When Sb on Hf's site in HfZrO4 (space group Pc) (polar orthorhombic phase, Hf and Zr in alternate (001) planes, charge +1, atom: Hf with 7 O at 2.02 to 2.40 Å, 3.5 Å from the defect) is calculated with r2SCAN meta-GGA, the Hf Bader charge q (ground state) is 2.65 e and the shift in the QTAIM atomic charge of Hf from its value in the defect-free crystal is -0.01 e. We ran r²SCAN on r²SCAN+rVV10 geometries on a surface Hf atom (bonded to 4 F and 4 O; 2.3 Å below the adsorbate-free surface's top heavy atom) beside intact adsorbed iPrOH on fluorinated monoclinic HfO2(-111), with 18.3 F per nm² (coverage 0.76 per nm²) (remark: the surface is metastable, as it has a lower form; a bond of the surface opens) and found that its ground-state q_Bader(Hf) is 2.73 e and its Bader atomic charge q(Hf) in the core-hole final state, hole charge counted is 2.92 e. We ran r²SCAN on r²SCAN+rVV10 geometries on a Hf atom (in Br2HHfS; bonded to S and 2 Br, and to 2 O of the surface) of the adsorbed product of the step O-HfBr3* + H2S → O-HfBr2(SH)* + HBr (earlier: HfBr4 binds at O-H and loses Br as HBr) on α-cristobalite SiO2(101) with 4.9 single silanols per nm² (coverage 0.61 per nm²) (remark: the product may have lower forms) and found that its ground-state q_Bader(Hf) is 2.35 e, its Bader atomic charge q(Hf) in the core-hole final state, hole charge counted is 2.32 e and its number of electrons gained by the adsorbate on core-hole formation from Bader analysis, which overestimates the charge transfer is 0.28. We ran r2SCAN meta-GGA on a Hf atom (bonded to 7 O at 2.02 to 2.34 Å; 5.2 Å into the monoclinic HfO2(001) from the electrode's outer plane) in a stack of monoclinic HfO₂(001) slab confined between the (001) faces of two Ti₃AlC electrodes (remark: one small model of the interface; the stack's own moments are left out) and found that its q_Bader(Hf) in the ground state is 2.72 e.